First-principles data

HSE12 run on ordered PbS0.25Te0.75 in C2/m finished: calculated energy band gap = 1.18 eV